Calculated properties

[r2SCAN] MgCdSe2 (Amm2, #38): hole effective mass (harmonic mean over directions) = 0.734 m₀, arithmetic mean of the Voigt and Reuss shear moduli = 10.59 GPa, Hill-averaged Young's modulus = 28.09 GPa, Poisson's ratio (Voigt–Reuss–Hill average) = 0.327, longitudinal sound velocity vl (polycrystalline) = 3.110 km/s
[vdW-DF3-opt1] Cu2CdSiS3Se (Cm, #8): ΔHf = -0.54 eV atom⁻¹
[BEEF-vdW] Cd2Al2SiGeO8F2 (C2), -0.8% uniaxial strain along [010]: computed minimum direct band gap = 2.893 eV
[HSE06] CsLiZrF6 (P312, #149), (0001) plane strained biaxially by -1.5%: mean atomic volume = 18.7 A^3/atom
[r2SCAN+D3(BJ)] tetragonal CHN, under 3 GPa: mean atomic volume = 10.2 A^3/atom
[PET-OMat-S (machine-learned potential)] Mn4FeAl5 (P4/mmm, #123) (remark: doubtful: it relaxed to a cell whose proportions differ from the given one's by over 8%): arithmetic mean of the Voigt and Reuss shear moduli = 79.73 GPa, Hill-averaged Young's modulus = 201.5 GPa, c11 = 281.8 GPa, c12 = 74.38 GPa, c13 = 110.8 GPa, c33 = 157.4 GPa
[r2SCAN+D3(BJ)] Hf2Zr2NbS10 (P3m1, #156), (0001) plane strained biaxially by -0.5%: lattice strain perpendicular to the (0001) planes = 0.199 %
[r2SCAN] Pb3WO6 (Fm-3m, #225): average electron effective mass = 0.40 m₀